Calculated properties

When a surface Si atom (bonded to 3 Si, and to Cl of the adsorbate; 0.4 Å below the adsorbate-free surface's top heavy atom; one of 2 alike) beside intact adsorbed ZrCl4 on pristine p(2×2)-reconstructed Si(100) with buckled dimers (coverage 0.85 per nm²) is calculated with r²SCAN ΔSCF on r²SCAN+rVV10 geometries (remark: its lab check passed, but had no case like this; partly dissociated, with a bond stretched by over 18%; at best metastable, as a reacted form is lower), the E_B(Si 2p3/2) (adsorbate-free surface E_vac = 0, calibrated to one experimental line) is 105.26 eV, the Si 2p3/2 relative binding energy (substrate line set to zero) is 1.02 eV, the Si 2p3/2 core-level shift excluding final-state screening, relative to the same line of the substrate is 0.89 eV and the final-state (screening) contribution to the Si 2p3/2 binding energy shift from the substrate line is 0.13 eV.
We ran r²SCAN on defect complex V_O + 2 H near the heterointerface of a monoclinic HfO₂(001) film on amorphous SiO₂ (1.5 Å into the monoclinic HfO2 from interface 1) (remark: one site in one model; shallow levels aren't counted; the passivant doesn't stay bonded at the defect; includes a wider rearrangement of the stack; its depth differs with its charge) and found that its favored charge state at E_F = E_V of monoclinic HfO₂ is 4 e and its stable charge state at E_F = E_CBM of monoclinic HfO₂ is -1 e.
When an O atom (neighbours Ga at 1.88 Å (which has 4 O), Ga at 2.02 Å (5 O), In at 2.15 Å (6 O), In at 2.40 Å (6 O); 2.6 Å from the defect) at an O vacancy (charge +2; the missing O was bonded to 2 Ga and 1 Zn; nearest metals Zn at 2.0 Å, Ga at 2.2 Å, Ga at 2.3 Å, Ga at 2.5 Å and Ga at 3.3 Å) in amorphous InGaZnO_x (In/Ga/Zn molar ratio 2/1/1) is calculated with r²SCAN (remark: such values missed their lab check; a learned potential made the glass; the sign means little, as η is near 1), the ¹⁷O quadrupolar coupling constant C_Q is 2.66 MHz and the quadrupolar asymmetry is 0.99.
We ran HSE06 on r²SCAN geometries on a Ga atom (with a share of the trapped electrons; neighbours O at 1.84, 1.84 and 1.94 Å; nearest metal In at 2.70 Å; 3.44 Å from the defect) at interstitial H (charge -1; as a hydroxyl; nearest metals In at 2.6 Å, In at 2.8 Å, Ga at 2.9 Å, Ga at 3.0 Å and Ga at 3.4 Å) in amorphous indium gallium oxide with an atomic In:Ga ratio of 1:2 (remark: such values missed their lab check; a learned potential made the glass; metals trap two of the electrons, and in HSE06 such forms are almost never as stable as charge +1) and found that its quadrupole interaction constant C_Q of the ⁷¹Ga nucleus is 14.4 MHz and its quadrupolar asymmetry is 0.44.
We ran PBEsol on Ti3SiC2 (space group P63/mmc) (remark: not checked against measurements) and found that its ρλ along the a axis at constant λ is 15.6 ×10⁻¹⁶ Ω m², its ρ₀λ product along c (constant mean free path approximation) is 14.9 ×10⁻¹⁶ Ω m² and its product of bulk resistivity and electron mean free path, averaged over current directions, with constant mean free path is 15.3 ×10⁻¹⁶ Ω m².
When a surface Ni atom (bonded to 4 Si, and to Cl of the adsorbate; 0.1 Å above the adsorbate-free surface's top heavy atom) beside intact adsorbed BCl3 on clean (010) face of orthorhombic NiSi (Pnma, shortest axis b) (coverage 0.89 per nm²) is calculated with r²SCAN on r²SCAN+rVV10 geometries (remark: the thin slab distorts; the surface is metastable, as it has a lower form; at best metastable, as a reacted form is lower), the Bader charge on Ni in the ground state is -0.33 e and the Q_Bader of Ni (final state, incl. core-hole charge) is 0.04 e.
When NH(ads) + O(ads) → OH(ads) + N(ads) on Si-terminated CoSi₂(111) is calculated with r²SCAN+rVV10//rev-vdW-DF2 (remark: not checked against measurements; the surface itself rearranges), the ΔE_rxn (species adsorbed separately) is 0.15 eV.
We ran ωB97M-V/SMD//B3LYP-D4 on the intermediate in the aqueous oxidation of the Si-Si bond of Si(SiH3)2(OH)-SiH3 (a cluster model of silicon) by peracetic acid (3 further explicit waters, etchant at 1 mol/L, multistep oxidation; at this point: adduct) and found that its bond order (Wiberg) of the Si–Si linkage to the departing fragment is 0.88, its intrinsic atomic orbital partial charge on the central silicon atom is 0.71 e and its net atomic charge of the leaving Si from IAO population analysis is 0.31 e.
We ran transition-state theory on r²SCAN+rVV10 on the reaction OH* + BuSH → SBu* + H2O (BuSH = butanethiol) on GaN(0001) with θ(OH) = 0.75 and θ(H₂O) = 0.25 per top-layer Ga atom (1.05 nm² cell, gas at 10 Pa) (remark: this method missed its lab check on sticking probabilities; a lower path may exist; other bonds change too; the polar slab has an unscreened field; the slab has a lower form) and found that its log10 of the net rate per site in s⁻¹ at 150 °C, ignoring competing reactions is -8.2, its log10 of the net rate per site in s⁻¹ at 250 °C, ignoring competing reactions is -7.1, its log10 of the net rate per site in s⁻¹ at 350 °C, ignoring competing reactions is -6.4 and its log10 of the net rate per site in s⁻¹ at 450 °C, ignoring competing reactions is -5.8.
We ran HSE06 ΔSCF on r²SCAN geometries on an In atom (with a share of the trapped electrons; neighbours O at 2.16, 2.19, 2.24, 2.28 and 2.36 Å; nearest metal In at 3.07 Å; 1.8 Å from the defect) at an O vacancy (charge 0; the missing O was bonded to 4 In; nearest metals In at 1.6 Å, In at 1.8 Å, In at 2.4 Å, In at 2.5 Å and In at 3.7 Å) in a-In₂O₃ (remark: not checked against measurements; a learned potential made the glass) and found that its E_B(In 3d) − ⟨E_B(In 3d, defect-free film)⟩ is -0.33 eV.
When the gas-phase reaction La(iPr-amd)3 + H2O → La(OH)(iPr-amd)2 + HiPr-amd (iPr-amd: N,N'-diisopropylacetamidinato) is calculated with transition-state theory on ωB97M-V//PBE0-D3(BJ) (remark: not checked against measurements; the saddle lies below the separated products; the reactants first form a complex; the barrier from the reactants' complex may be much higher), the log10(k_obs/s⁻¹) under pseudo-first-order conditions, 100 Pa co-reactant, 300 °C is 6.9 and the log10(k_obs/s⁻¹) under pseudo-first-order conditions, 100 Pa co-reactant, 400 °C is 6.1.
We ran r²SCAN on a Zn atom (neighbours O at 1.88, 1.96, 2.09 and 2.15 Å; nearest metal Zn at 2.66 Å; 4.24 Å from the defect) at interstitial H (charge 0; as H on metal; nearest metals Zn at 1.7 Å, Zn at 1.8 Å, Zn at 2.4 Å, Zn at 2.7 Å and Zn at 3.4 Å) in amorphous Ga-Zn oxide (Ga:Zn = 1:5) (remark: a learned potential made the glass; the structure isn't a minimum in HSE06; the isotropic part lacks core polarization; this form is never the stable one in HSE06) and found that its isotropic value of the ⁶⁷Zn hyperfine A tensor is -7.8 MHz, its smallest-magnitude principal value of the ⁶⁷Zn hyperfine tensor is -4.8 MHz, its ⁶⁷Zn hyperfine principal value (intermediate in magnitude) is -8.4 MHz and its largest-magnitude principal value of the ⁶⁷Zn hyperfine tensor is -10.2 MHz.